Calculated properties

Q: What does PBEsol give for the band of the bend of OH bonded to Si (mixed with the bend of CH bonded to two C and Ru; 2 modes per cell) at the reacting site after the step O-H* + Ru(EtCp)(dmpd) → O-Ru(EtCp)* + Hdmpd (dmpd = 2,4-dimethylpentadienyl) on α-cristobalite SiO2(101) slab bearing 4.9 single silanols (≡Si-OH) per square nanometer of surface (1.6 nm² cell) (remark: such values missed their lab check in r2SCAN+rVV10; the product may have lower forms)?
A: The intensity-weighted band center in the harmonic approximation is 1045 cm⁻¹.

Q: What does RPBE give for the Mg–H complex (Mg_B–H_i) in hexagonal boron nitride (at the measured lattice, charge 0, Cs symmetry, local vibrational mode: the only one, mainly a stretch of N-H)?
A: The harmonic frequency is 3313 cm⁻¹.